InGaTe2, Hg_Ga in a sheet, 1 in 9; HSE06 (remark: doubtful); net spin moment of the cell 1 μB